First-principles data

At the r2SCAN+rVV10 level, C$_{14}$H$_{12}$CuN$_{2}$O$_{8}$S$_{2}$ (space group P-1) shows a spin splitting between the valence band edges of 0.11 eV and a width of the fully spin-polarized energy window above the CBM of 1.40 eV.
According to r2SCAN+U, CaCd2NpO6 (space group R3) has a spin splitting between the valence band edges of 0.02 eV and a width of the fully spin-polarized energy window above the CBM of 0.14 eV.
According to r2SCAN+rVV10, Al$_{2}$PuCl$_{8}$ (space group C2/c) has a spin splitting between the valence band edges of 4.50 eV and a width of the fully spin-polarized energy window above the CBM of 0.63 eV.
At the r2SCAN+U level, NpV$_{2}$O$_{6}$ (space group C2/m) shows a spin splitting between the valence band edges of 1.72 eV and a width of the fully spin-polarized energy window above the CBM of 0.86 eV.
At the r2SCAN+U level, HgPuO$_{4}$ (space group P2$_{1}$/c) shows a spin splitting between the valence band edges of 0.06 eV and a width of the fully spin-polarized energy window above the CBM of 0.70 eV.
At the r2SCAN+rVV10 level, C$_{14}$H$_{20}$MnN$_{2}$O$_{10}$ (space group P-1) shows a spin splitting between the valence band edges of 1.62 eV and a width of the fully spin-polarized energy window above the CBM of 0.05 eV.
At the r2SCAN+U level, Co2SiO4 (space group Fd-3m) shows a spin splitting between the valence band edges of 0.12 eV and a width of the fully spin-polarized energy window above the CBM of 0.94 eV.
At the r2SCAN level, Rb2KMnH6 (space group Fm-3m) shows a spin splitting between the valence band edges of 1.40 eV and a width of the fully spin-polarized energy window above the CBM of 0.16 eV.
At the r2SCAN+rVV10 level, BiMo$_{2}$O$_{7}$(O$_{3}$) (space group P2$_{1}$/m) shows a spin splitting between the valence band edges of 0.80 eV and a width of the fully spin-polarized energy window above the CBM of 0.43 eV.
According to r2SCAN+U, RbIn2NpCl6 (space group R3) has a spin splitting between the valence band edges of 0.79 eV and a width of the fully spin-polarized energy window above the CBM of 0.36 eV.
At the r2SCAN+U level, CeCrF$_{5}$ (space group C2/c) shows a spin splitting between the valence band edges of 4.87 eV and a width of the fully spin-polarized energy window above the CBM of 0.89 eV.
At the r2SCAN+rVV10 level, Na2AcPuSe4 (space group P2/m) shows a spin splitting between the valence band edges of 1.09 eV and a width of the fully spin-polarized energy window above the CBM of 0.96 eV.
At the r2SCAN+rVV10 level, Rb$_{4}$FeS$_{4}$ (space group P4$_{2}$/nmc) shows a spin splitting between the valence band edges of 0.35 eV and a width of the fully spin-polarized energy window above the CBM of 1.14 eV.
According to r2SCAN+rVV10, C$_{2}$H$_{4}$CuN$_{8}$O$_{2}$ (space group P-1) has a spin splitting between the valence band edges of 0.40 eV and a width of the fully spin-polarized energy window above the CBM of 2.38 eV.
According to r2SCAN+U, AgMn$_{6}$(P$_{3}$O$_{10}$)(P$_{2}$O$_{7}$)$_{2}$ (space group P2$_{1}$/m) has a spin splitting between the valence band edges of 0.14 eV and a width of the fully spin-polarized energy window above the CBM of 0.02 eV.
According to r2SCAN+U, double perovskite Sm$_{2}$NiMnO$_{6}$ has a spin splitting between the valence band edges of 0.45 eV and a width of the fully spin-polarized energy window above the CBM of 0.90 eV.
According to r2SCAN+U, NiMn$_{4}$O$_{8}$ (space group C2/m) has a spin splitting between the valence band edges of 0.67 eV and a width of the fully spin-polarized energy window above the CBM of 0.76 eV.
At the r2SCAN+U level, RbCaNpCl$_{6}$ (space group P-31c) shows a spin splitting between the valence band edges of 2.30 eV and a width of the fully spin-polarized energy window above the CBM of 0.84 eV.
According to r2SCAN+rVV10, TlAuPuSe$_{3}$ (space group Cmcm) has a spin splitting between the valence band edges of 0.10 eV and a width of the fully spin-polarized energy window above the CBM of 1.32 eV.
At the r2SCAN+rVV10 level, Ba$_{6}$P$_{2}$N (space group P2$_{1}$/c) shows a spin splitting between the valence band edges of 0.24 eV and a width of the fully spin-polarized energy window above the CBM of 0.03 eV.
According to r2SCAN+U+rVV10, FePtCl$_{6}$·6H$_{2}$O (space group P-1) has a spin splitting between the valence band edges of 1.50 eV and a width of the fully spin-polarized energy window above the CBM of 0.00 eV.
At the r2SCAN+U level, CuFeCrO$_{4}$ (space group P4$_{1}$22) shows a spin splitting between the valence band edges of 0.11 eV and a width of the fully spin-polarized energy window above the CBM of 0.70 eV.
At the r2SCAN+U level, UNb$_{3}$O$_{10}$ (space group Fddd) shows a spin splitting between the valence band edges of 1.45 eV and a width of the fully spin-polarized energy window above the CBM of 0.01 eV.
At the r2SCAN level, Ba$_{3}$Ca$_{3}$Mn$_{2}$N$_{8}$ (space group P2$_{1}$2$_{1}$2$_{1}$) shows a spin splitting between the valence band edges of 1.31 eV and a width of the fully spin-polarized energy window above the CBM of 0.45 eV.